YThBe₂Si₂ [P3̄m1, no. 164] by r²SCAN -> average vacancy-set energy 2.69 eV
CsTa₈Te₁₂ [P1̄, no. 2] by r²SCAN+rVV10 -> incompressibility 22 GPa
Cs₈Zr₃Ti₁₁GeTaAsO₃₅ [P1, no. 1] by HSE06 -> calculated energy gap 2.61 eV
Ra6Mg19Al4 [F-43m] by r²SCAN -> calculated energy gap 0.00 eV
Sr₂AgSF₃ [P4/nmm, no. 129] by the study of doping limits (r²SCAN, against HSE06's band edges) -> CBM energy minus n-type Fermi-level pinning energy 1.66 eV
WSi [P4/nmm, no. 129], isolated Ge solute atom by r²SCAN -> ΔH_sol(Ge on Si site) 0.35 eV, ΔH_sol(Ge on Si site) at saturation 0.35 eV, misfit volume of substitutional germanium on the silicon sublattice 2.3 Å^3
K₉Sb₃H₅F [P4mm, no. 99] by r²SCAN+rVV10 -> ΔE_f -0.72 eV atom⁻¹
CrICl [Pmmn, no. 59] by HSE06 -> calculated lowest direct bandgap 3.29 eV
Co₄Ni₄PtAl [Cmmm, no. 65] by r²SCAN -> volume per atom 11.4 Å^3/atom
Pb₂GeO₆ [P321, no. 150] by r²SCAN -> ρ_calc 8.81 g/cm^3, energy above the lowest-energy combination of other phases 12 meV per atom, energy of cohesion 4.20 eV atom⁻¹
Ti2BeN [Cmcm], (001) surface by PBEsol -> γ_surf 2.07 J/m²
YSc8GaS10 [P-1] by r²SCAN -> ρ_calc 3.43 g/cm^3, energy above the lowest-energy combination of other phases 44 meV per atom, energy of cohesion 5.50 eV atom⁻¹, D(E_F) 0.24 per eV per atom